First-principles data

crystal, case, method, remark, result
"monoclinic HfO₂(001) after amination, bearing bridging NH₂ at 3.8 nm⁻² and bridging OH at 3.8 nm⁻²", "band of the rock of NH2 bonded to two Hf (one mode per cell) at the reacting site after the step N-H* + MoO2Cl2 → N-MoO2Cl* + HCl, 1.1 nm² cell", GGA-PBEsol, "not checked against measurements; the product may have lower forms; rough, from few k-points", "infrared intensity (per cell, summed over both in-plane directions) 160 km/mol"
bare Ru(0001) surface, "band of the skeletal bend at C bonded to Ni, O and Ru (mixed with the skeletal bend at Ni bonded to three C and three Ru; skeletal bend at Ru bonded to C, Ni and 9 Ru; the higher in wavenumber of 2 such; 2 modes per cell) at the reacting site after the step Ni(CO)4 → Ni(CO)3* + CO*, 1.0 nm² cell", GGA-PBEsol, not checked against measurements; the product may have lower forms, "infrared intensity (per cell, field normal to the surface) 0.1 km/mol"
(101)-oriented alpha-cristobalite SiO₂ with 4.9 Q3 Si-OH surface sites per nm², "band of the antisymmetric deformation of CH3 bonded to C (mixed with the scissor of CH2 bonded to C and N; 4 modes per cell) at the reacting site after the step O-SiMe3* + SiH2(NEt2)2 → O-SiH2(NEt2)* + SiMe3(NEt2) (earlier: SiMe3(NMe2) binds at O-H and loses NMe2 as HNMe2), 1.6 nm² cell", rev-vdW-DF2, not checked against measurements; the product may have lower forms, "infrared intensity (per cell, field normal to the surface) 5.2 km/mol"
clean (1̄11) surface of ZrO₂ in the monoclinic phase, "band of the antisymmetric deformation of CH3 bonded to Si (mixed with the antisymmetric deformation of CH3 bonded to N; 7 modes per cell) at the reacting site after the step SiMe3(NMe2) → SiMe3* + NMe2*, 1.3 nm² cell", rev-vdW-DF2, not checked against measurements; the product may have lower forms, "infrared intensity (per cell, field normal to the surface) 5.9 km/mol"
bare Mo(110) surface, "band of the antisymmetric deformation of CH3 bonded to two Mo and Pt (mixed with the antisymmetric deformation of CH3 bonded to Pt; the higher in wavenumber of 2 such; one mode per cell) at the reacting site after the step Pt(MeCp)Me3 → Pt(MeCp)Me2* + Me*, 1.1 nm² cell", GGA-PBEsol, "not checked against measurements; other bonds also changed, which the equation doesn't show; the product may have lower forms", "infrared intensity (per cell, field normal to the surface) 0.3 km/mol"
"O/Ir(111) at θ = 1/4 ML, fcc hollow sites, (2×2)", "band of the symmetric Pt-C stretch of CH3 bonded to Pt (one mode per cell) at the reacting site after the step Pt(MeCp)Me3 → C9H15Pt* + H* (Pt(MeCp)Me3 dissociates at a C-H bond of the ring's methyl), 1.0 nm² cell", rev-vdW-DF2, not checked against measurements; the product may have lower forms, "infrared intensity (per cell, field normal to the surface) 2.1 km/mol"
clean Si0.75Ge0.25(001)-2×1, "band of the symmetric P-H stretch of PH2 bonded to Si (one mode per cell) at the reacting site after the step PH3(g) → PH2* + H* (at the two atoms of one dimer (bare Si and bare Si)), 2.4 nm² cell", GGA-PBEsol, "not checked against measurements; the product may have lower forms; rough, from few k-points", "infrared intensity (per cell, summed over both in-plane directions) 12 km/mol"
bare Ag(111) surface, "band of the antisymmetric C-H stretch of CH3 bonded to N (4 modes per cell) at the reacting site after the step SiMe3(NMe2) → SiMe3* + NMe2*, 1.2 nm² cell", rev-vdW-DF2, not checked against measurements; the product may have lower forms, "infrared intensity (per cell, field normal to the surface) 39 km/mol"
bare silicon (001) surface with a 2×1 reconstruction, "band of the bend of GeH bonded to Ge and two Si (2 modes per cell) at the reacting site after the step SiH2Cl2(g) → SiHCl2* + H* (at the two atoms of one dimer (bare Ge and bare Ge)), 2.4 nm² cell", r²SCAN+rVV10, not checked against measurements; the product may have lower forms, "infrared intensity (per cell, field normal to the surface) 0.2 km/mol"
bare Al(111) surface, "band of the Al-Cl stretch of Cl bonded to Al (one mode per cell) at the reacting site after the step HfCl4 → HfCl3* + Cl*, 1.1 nm² cell", GGA-PBEsol, not checked against measurements; the product may have lower forms, "infrared intensity (per cell, field normal to the surface) 10 km/mol"
β-Si₃N₄(0001) with 6.0 NH₂/nm² and 6.0 NH/nm², "band of the antisymmetric deformation of CH3 bonded to N (mixed with the antisymmetric deformation of CH3 bonded to C; 2 modes per cell) at the reacting site after the step N-Hf(NH2)(NEtMe)2* + NH3 → N-Hf(NH2)2(NEtMe)* + HNEtMe (earlier: Hf(NEtMe)4 binds at N-H and loses NEtMe as HNEtMe, then NH3 replaces the grafted group's NEtMe with NH2, releasing HNEtMe), 1.5 nm² cell", rev-vdW-DF2, not checked against measurements; the product may have lower forms, "infrared intensity (per cell, field normal to the surface) 1.6 km/mol"
amorphous InGaZnO₄ with a surface OH density of 6.9 nm⁻², "band of the Si-C stretch of CH3 bonded to Si (mixed with the rock of CH3 bonded to Si; 2 modes per cell) at the reacting site after the step O-H* + O-SiMe2(NMe2)* → (O)2SiMe2* + HNMe2 (earlier: SiMe2(NMe2)2 binds at O-H and loses NMe2 as HNMe2), 1.2 nm² cell", GGA-PBEsol, "not checked against measurements; one small patch, and a learned potential made the glass; the product may have lower forms; rough, from few k-points", "infrared intensity (per cell, summed over both in-plane directions) 11 km/mol"
"Si0.5Ge0.5(100), with OH on each dimer's Si and H on its Ge, on alternate sides of the row", "band of the Si-O stretch of O bonded to Mo and Si (mixed with the Mo-O stretch of O bonded to Mo and Si; bend of GeH bonded to three Si; one mode per cell) at the reacting site after the step O-H* + MoO2Cl2 → O-MoO2Cl* + HCl, 1.2 nm² cell", r²SCAN+rVV10, not checked against measurements; one random arrangement of the alloy; the product may have lower forms, "infrared intensity (per cell, field normal to the surface) 0.0 km/mol"
hydroxyl-terminated hexagonal La₂O₃(0001) with a surface OH density of 10.0 nm⁻², "band of the bend of OH bonded to three La (mixed with the bend of OH bonded to Hf and La; the 2nd highest in wavenumber of 4 such; one mode per cell) at the reacting site after the step O-H* + O-HfCl3* → (O)2HfCl2* + HCl (earlier: HfCl4 binds at O-H and loses Cl as HCl), 1.2 nm² cell", rev-vdW-DF2, not checked against measurements; one of several forms of this termination; the product may have lower forms, "infrared intensity (per cell, field normal to the surface) 6.9 km/mol"
GaN(0001) slab with its topmost Ga atoms present as 75% Ga–OH and 25% Ga–H₂O, "band of the torsion of OH bonded to Ga (mixed with the Ga-O stretch of OH bonded to Ga; the highest in wavenumber of 4 such; one mode per cell), 1.0 nm² cell", GGA-PBEsol, "not checked against measurements; the slab has an unscreened polarization field; another conformer than in r2SCAN+rVV10; rough, from few k-points", "infrared intensity (per cell, summed over both in-plane directions) 31 km/mol"
clean Si₀.₂₅Ge₀.₇₅(001)-2×1, "band of the symmetric Ge-H stretch of GeH3 bonded to Si (one mode per cell) at the reacting site after the step GeH4(g) → GeH3* + H* (at the two atoms of one dimer (bare Si and bare Si)), 2.5 nm² cell", r²SCAN+rVV10, not checked against measurements; the product may have lower forms, "infrared intensity (per cell, field normal to the surface) 16 km/mol"
bare TiO₂(101) (anatase), "band of the Mo-O stretch of O bonded to Mo and two Ti (one mode per cell) at the reacting site after the step MoO2Cl2 → MoO2Cl* + Cl*, 1.2 nm² cell", rev-vdW-DF2, not checked against measurements; the product may have lower forms, "infrared intensity (per cell, field normal to the surface) 56 km/mol"